DFT results

| formula | symmetry | theory | remark | total magnetic moment per atom [μ_B/atom] |
|---|---|---|---|---|
| CaFeIn | P4mm | DFT-r2SCAN | the magnetic order is undecided | 0.95 |
| AgGa2ZrO6 | P21/m, no. 11 | DFT-r2SCAN | the magnetic order is undecided | 0.10 |
| La4Ni5Ru | C2/m, no. 12 | DFT-r2SCAN | - | 0.00 |
| Ca2La3Ge5 | P21/c | DFT-r2SCAN | - | 0.00 |
| BaSrHf2N4 | Pbca | DFT-r2SCAN | - | 0.00 |
| K10MgSc8GeS20 | P2, no. 3 | DFT-HSE06 | - | 0.00 |
| Mg3NiSb | P4/nmm, no. 129 | r²SCAN+rVV10 | - | 0.00 |
| CuPd2F6 | Pbca, no. 61 | r²SCAN+rVV10 | - | 0.00 |
| NiAlTaO6 | P6322 | r²SCAN+U | - | 0.00 |
| CrNi2Ir | P42/mmc, no. 131 | DFT-r2SCAN | - | 0.00 |
| VAsO5 | P1 | DFT-r2SCAN | - | 0.00 |
| In5AlO4 | P2/m | DFT-r2SCAN | - | 0.00 |
| CdSn2As2 | Pc, no. 7 | r²SCAN+rVV10 | - | 0.00 |
| MnCo2Ru2B | P63/mmc, no. 194 | DFT-r2SCAN | - | 0.00 |
| Ru2P2S | P-3m1, no. 164 | r²SCAN+rVV10 | - | 0.00 |
| La2CdIn | Fm-3m, no. 225 | DFT-r2SCAN | - | 0.21 |